First-principles data

r2SCAN gives the neutral v_Ca defect in CaY₂O₄ (Fd-3m, cubic) (μ_Ca at the Ca-rich limit) an unrelaxed formation energy E_f of 11.01 eV and a change in net magnetic moment of 2 Bohr magnetons.

r2SCAN predicts that the neutral v_Se defect in La₂CuMnSe₅ (Cmc2₁, orthorhombic) (lattice site 4a (0 0.05 0.64), μ_Se at the Se-rich limit) has an unrelaxed formation energy E_f of 1.91 eV and a change in net magnetic moment of 1.6 Bohr magnetons.

r2SCAN predicts that a neutral P vacancy in allabogdanite (Fe2P) (Pnma) (P-rich) has an unrelaxed formation energy E_f of 3.41 eV and a change in net magnetic moment of 5.6 Bohr magnetons.

r2SCAN predicts that the neutral v_Ti defect in TiNiP (Pnma, orthorhombic) (μ_Ti at the Ti-rich limit) has an unrelaxed formation energy E_f of 2.38 eV and a change in net magnetic moment of 0.0 Bohr magnetons.

r2SCAN gives the neutral v_Ti defect in TiAs (P6₃/mmc, hexagonal) (μ_Ti at the Ti-rich limit) an unrelaxed formation energy E_f of 2.50 eV and a change in net magnetic moment of 0.0 Bohr magnetons.

r2SCAN predicts that the neutral v_N defect in ζ-Mn₂N (μ_N at the N-rich limit) has an unrelaxed formation energy E_f of 1.40 eV and a change in net magnetic moment of 0.2 Bohr magnetons.

r2SCAN gives a neutral S vacancy in LaHo3S6 (P21/m) (site 2e at 0.48 0.25 0.11, S-rich) an unrelaxed formation energy E_f of 4.37 eV and a change in total magnetization ΔM (4f moments not counted) of 0.0 Bohr magnetons.

r2SCAN gives the neutral v_Ni defect in half-Heusler MgNiBi (μ_Ni at the Ni-rich limit) an unrelaxed formation energy E_f of 0.12 eV and a change in net magnetic moment of 0.0 Bohr magnetons.

r2SCAN gives the neutral v_O defect in Zn₂AlO₂N (Cmc2₁, orthorhombic) (μ_O at the O-rich limit) an unrelaxed formation energy E_f of 5.53 eV and a change in net magnetic moment of 0.0 Bohr magnetons.

r2SCAN gives a neutral Fe vacancy in Fe3Al13 (R3c) (Fe-rich) an unrelaxed formation energy E_f of 2.30 eV and a change in net magnetic moment of 0.0 Bohr magnetons.

r2SCAN predicts that the neutral v_O defect in Ca₂RuIrO₆ (C2/m, monoclinic) (Wyckoff position 4i (0.37, 0, 0.45), O-rich limit) has an unrelaxed formation energy E_f of 3.96 eV and a change in net magnetic moment of 0.0 Bohr magnetons.

r2SCAN predicts that the neutral v_Sr defect in orthorhombic Sr₂ScGaO₅ (μ_Sr at the Sr-rich limit) has an unrelaxed formation energy E_f of 10.12 eV and a change in net magnetic moment of 0.0 Bohr magnetons.

r2SCAN gives the neutral v_Co defect in Y₂CoIn₈ (P4/mmm, tetragonal) (μ_Co at the Co-rich limit) an unrelaxed formation energy E_f of 0.32 eV and a change in net magnetic moment of 0.4 Bohr magnetons.

r2SCAN predicts that the neutral v_Mg defect in MgSeO₄ (Cmcm, orthorhombic) (μ_Mg at the Mg-rich limit) has an unrelaxed formation energy E_f of 11.13 eV and a change in net magnetic moment of 2 Bohr magnetons.

r2SCAN predicts that the neutral Va_V defect in V₃B₂ (P4/mbm, tetragonal) (lattice site 2a (0 0 0), μ_V at the V-rich limit) has an unrelaxed formation energy E_f of 4.07 eV and a change in net magnetic moment of 0.0 Bohr magnetons.

r²SCAN+rVV10 gives a neutral Te vacancy in Mg4TeSe3 (R3m) (Te-rich) an unrelaxed formation energy E_f of 4.21 eV and a change in net magnetic moment of 0.0 Bohr magnetons.

r2SCAN predicts that a neutral F vacancy in Y(SeO4)F (C2/m) (F-rich) has an unrelaxed formation energy E_f of 6.53 eV and a change in net magnetic moment of 1 Bohr magnetons.

r2SCAN gives a neutral Nb vacancy in MgNb2O6 (Pbcn) (Nb-rich) an unrelaxed formation energy E_f of 18.95 eV and a change in net magnetic moment of 1 Bohr magnetons.

r2SCAN predicts that the neutral v_Sr defect in SrCaGe (Pnma, orthorhombic) (μ_Sr at the Sr-rich limit) has an unrelaxed formation energy E_f of 3.47 eV and a change in net magnetic moment of 0.0 Bohr magnetons.

r2SCAN predicts that the neutral v_Zr defect in ZrGeTe (P4/nmm, tetragonal) (μ_Zr at the Zr-rich limit) has an unrelaxed formation energy E_f of 4.47 eV and a change in net magnetic moment of 0.0 Bohr magnetons.

r2SCAN gives a neutral N vacancy in Ca2ZnN2 (I4/mmm) (N-rich) an unrelaxed formation energy E_f of 2.51 eV.

r2SCAN predicts that the neutral v_Pd defect in LaPdGa (Pnma, orthorhombic) (μ_Pd at the Pd-rich limit) has an unrelaxed formation energy E_f of 2.31 eV and a change in net magnetic moment of 0.0 Bohr magnetons.

r2SCAN gives the neutral v_S defect in PbS₂ (I4/mcm, tetragonal) (μ_S at the S-rich limit) an unrelaxed formation energy E_f of 1.13 eV and a change in net magnetic moment of 0.0 Bohr magnetons.

r2SCAN gives the neutral v_In defect in Y₄IrIn (F-43m, cubic) (μ_In at the In-rich limit) an unrelaxed formation energy E_f of 2.70 eV.

r2SCAN predicts that the neutral v_Hf defect in hafnon (HfSiO₄) (μ_Hf at the Hf-rich limit) has an unrelaxed formation energy E_f of 21.25 eV and a change in net magnetic moment of 2 Bohr magnetons.

r2SCAN predicts that a neutral Ru vacancy in Ca2CoRu3B4 (P-4m2) (site 1c at 0.5 0.5 0.5, Ru-rich) has an unrelaxed formation energy E_f of 2.79 eV and a change in net magnetic moment of 0.0 Bohr magnetons.

r2SCAN predicts that the neutral v_Ca defect in Ca₄Ta₂O₉ (P-3c1, trigonal) (4d site at (1/3, 2/3, 0.02), Ca-rich limit) has an unrelaxed formation energy E_f of 11.41 eV.

r²SCAN+rVV10 predicts that the neutral Va_V defect in Rb₂CuVS₄ (Fddd, orthorhombic) (μ_V at the V-rich limit) has an unrelaxed formation energy E_f of 8.49 eV and a change in net magnetic moment of 1 Bohr magnetons.

r²SCAN+rVV10 predicts that the neutral v_Mg defect in AgMg₂InSe₄ (I-42m, tetragonal) (μ_Mg at the Mg-rich limit) has an unrelaxed formation energy E_f of 5.23 eV and a change in net magnetic moment of 1.9 Bohr magnetons.

r2SCAN gives the neutral v_Ga defect in A15 Mo₃Ga (μ_Ga at the Ga-rich limit) an unrelaxed formation energy E_f of 3.80 eV and a change in net magnetic moment of 0.0 Bohr magnetons.

r2SCAN gives the neutral v_B defect in BaZn₃(BO₃)₂F₂ (P-3, trigonal) (μ_B at the B-rich limit) an unrelaxed formation energy E_f of 11.07 eV and a change in net magnetic moment of 1 Bohr magnetons.

r2SCAN gives the neutral v_Ni defect in WNiP (P-62m, hexagonal) (μ_Ni at the Ni-rich limit) an unrelaxed formation energy E_f of 0.93 eV and a change in net magnetic moment of 0.0 Bohr magnetons.